compound & symmetry & case & theory & remark & result \\
\hline
α-Al$_2$O$_3$ & - & complex of Zn replacing Al and C replacing Al (ZnAl–CAl), charge +3, spin 3/2, about C3 symmetry, nucleus: Al with 6 O at 1.81 to 2.03 Å, 1.93 Å from the atom with the most spin, mean of 3 alike & r²SCAN on HSE06 geometries & a state with opposed spins is lower; the ground state is unsure; the isotropic part lacks core polarization & isotropic hyperfine parameter a for ²⁷Al -6.81 MHz; ²⁷Al dipolar hyperfine coupling b (A$_∥$ = a$_{iso}$ + 2b) 0.31 MHz \\
an As dangling bond (backed by two Ga and one Al) with added H near the interface of Al2O3 on As-terminated GaAs(001) & - & 1.0 Å into the GaAs from interface 2, the lower As-terminated (001) face of GaAs against Al2O3 & r2SCAN & one site in one model; one charge is only metastable; a lower structure may be missing; a nearby site is lower; a lower state of another sort isn't counted; leaves out a rebonding of the stack that the other functionals include; the same calculation in HSE06 missed its lab check & Fermi level position above the GaAs VBM where the stable charge state changes between +1 and 0 -0.58 eV \\
La$_2$Si$_2$O$_7$ (amorphous) & - & one He atom & rev-vdW-DF2 on r²SCAN+rVV10 geometries & not checked against measurements; a learned potential made the glass & incorporation energy at the lowest-energy site (relative to the isolated gas species, negative if bound, median of 5 supercells) 0.05 eV \\
Na_i near the SiO$_2$/Si$_3$N$_4$ interface & - & 4.8 Å into the amorphous Si3N4 from interface 2, bonded to 1 H + 3 N at charge +1 & r2SCAN & one site in one model; shallow levels aren't counted & thermodynamically stable charge state for all Fermi levels in the gap of amorphous Si$_3$N$_4$ 1 e \\
ordered Hf$_{0.5}$Zr$_{0.5}$O$_2$ & #7 & Si replacing Hf (SiHf), net spin 0 μB at charge 0 and 1 μB at charge -1, in a metastable form at charge -1 & HSE06 & it has rearranged away from the named sites & mass-weighted structural difference ΔQ = (Σ m$_i$ ΔR_i²)^½ between charge states 0 and -1 2.16 amu^½ Å; maximum displacement of any atom between the q = 0 and q = -1 geometries 0.20 Å \\
decomposition of surface-bound (CH$_3$)$_3$CNH$_2$ to surface-bound CH$_3$C(CH$_2$)(CH$_3$)NH$_2$ and H on Ru(0001) with 5.9 coadsorbed Cl atoms per nm² & - & 1.02 nm² cell & harmonic transition-state theory on optB88-vdW//rev-vdW-DF2 & the same calculation in rev-vdW-DF2 missed its lab check on clean surfaces' barriers; any barrier to entering the layer is left out; may be too fast, as any rise to the separated fragments isn't counted & log10(s$_r$) at 300 °C, with s$_r$ the reactive sticking coefficient without blocking by the layer -1.4 \\
the gas-phase dissociative ionization e⁻ + Te(NH2)(NHtBu) → Te(NH2)⁺ + NHtBu + 2 e⁻ & - & - & PBE0-D3(BJ)//ωB97X-D3(BJ) & not checked against measurements; a ground state's spin is unsure & 0 K thermochemical threshold energy 10.19 eV \\
adsorbate-free rutile-type SnO$_2$(110) & - & ligand transfer O* + COF2 → O-COF* + F*, which hands F to a top Sn atom (originally bonded to 5 O), 1.29 nm² cell & HSE06-D3(BJ)//r²SCAN+rVV10 & not checked against measurements; a barrierless path may exist; a higher saddle may lie on the way; sensitive to the slab's thickness; the saddle covers only a later part of the step; the saddle covers only part of the step & activation barrier in the reverse direction 1.81 eV \\
unpassivated TiN(100) surface & - & reaction SiHCl3 → SiHCl2* + Cl* (dissociative adsorption), 1.16 nm² cell & rev-vdW-DF2//r²SCAN+rVV10 & not checked against measurements & ΔE$_{ads}$ before reaction (negative if bound) -1.67 eV; reaction energy with the separated reactants as the zero of energy, to the product -1.53 eV; reaction energy at the most stable site found, from separated reactants to product -2.17 eV \\
ferroelectric Pca2_1 Hf$_{0.5}$Zr$_{0.5}$O$_2$(001) film sandwiched between Mo(110) electrodes under short-circuit conditions & - & 8 cation planes thick, ordered alloy, bcc Mo strained to fit the film, abrupt single-domain model, polarization counted from cubic fluorite, with V in place of all the outermost cations and 1/2 O added for each outermost cation at its top interface, polarized away from the top interface & LDA on r²SCAN+rVV10 geometries & the same calculation in HSE06 missed its lab check; sensitive to spin & electron Schottky barrier height with polarization pointing away from the interface 1.89 eV; conduction-band offset from the electrode Fermi level (P toward the interface) 1.16 eV; hole injection barrier at the electrode from which the polarization points away 2.11 eV; hole SBH at the interface on the head side of the polarization vector 2.84 eV \\
B4 ZnO & - & Bi replacing Zn (BiZn), net spin 0 μB at charge +3 and 1 μB at charge +2 & HSE06 + one-dimensional multiphonon theory & one vibration describes it poorly; other routes probably dominate; such values missed their lab check badly, and real capture can be far faster & direct nonradiative multiphonon electron capture cross section at room temperature, initial charge state +3 9.1e-20 cm²; direct nonradiative multiphonon electron capture cross section at T = 150 K, initial charge state +3 2.3e-20 cm²; direct nonradiative multiphonon electron capture cross section at T = 450 K, initial charge state +3 5.2e-19 cm²; electron capture coefficient C$_n$ at room temperature by direct multiphonon capture, initial charge state +3 2.1e-12 cm³/s; activation energy of the electron capture cross-section near 300 K, charge state +3 0.09 eV \\
perovskite CaTiO3 with 4 Nd for Ca and 4 Al for Ti in 8 formula units & - & one quasi-random cell, stress-free, space group P1, pseudocubic axes a ≤ b ≤ c & PBEsol & not checked against measurements; the perovskite cell's tilts and polarity may come from its cation order; includes local shifts around the defects & mean polar displacement Δ_Ti along a 0.004 Å; mean polar off-centring of titanium along the b axis 0.025 Å; site-averaged Ti polar displacement δ$_c$ 0.009 Å \\
antipolar orthorhombic Pbca HfO$_2$ with 3.12% uncompensated O vacancies on the O sites & - & clamped to the polar phase's (111) plane at 0% biaxial strain, in its own lowest orientation, Hf32O62 cell & PBEsol & not checked against measurements & energy above the polar Pca2_1 film -17.5 meV per formula unit \\
monoclinic HfO$_2$ & #14 & complex of an interstitial H atom and W replacing Hf (H$_\text{i}$–W$_\text{Hf}$), net spin 1 μB at charge +2 and 2 μB at charge +1, in a metastable form at charge +1 & HSE06 + one-dimensional multiphonon theory & the pair isn't bound at some charges; other routes probably dominate; such values missed their lab check badly, and real capture can be far faster & direct nonradiative multiphonon electron capture cross section at room temperature, initial charge state +2 1.3e-18 cm²; direct nonradiative multiphonon electron capture cross section at T = 150 K, initial charge state +2 6.2e-19 cm²; direct nonradiative multiphonon electron capture cross section at T = 450 K, initial charge state +2 4.3e-18 cm²; electron capture coefficient C$_n$ at room temperature by direct multiphonon capture, initial charge state +2 1.2e-11 cm³/s; activation energy of the electron capture cross-section near 300 K, charge state +2 0.06 eV \\
formation of Ta(GeH$_2$I)I$_4$ from TaI$_5$ and GeH$_2$ via gas-phase insertion & - & - & PBE0-D3(BJ)//ωB97X-D3(BJ) & the same calculation in ωB97M-V missed its lab check on transition metals' reaction enthalpies; the bond is only partly broken in the product & ΔH$_r$(T = 298 K) -195.0 kJ mol⁻¹ \\
α-cristobalite SiO$_2$(101) slab bearing 4.9 single silanols (≡Si-OH) per square nanometer of surface & - & band of the rock of CH3 bonded to N (the highest in wavenumber of 3 such; 3 modes per cell) at the reacting site after the step O-H* + Mo(NMe2)4 → O-Mo(NMe2)3* + HNMe2, 1.6 nm² cell & r²SCAN+rVV10 & such values missed their lab check in r2SCAN+rVV10; the product may have lower forms & intensity-weighted mean harmonic frequency 1256 1/cm \\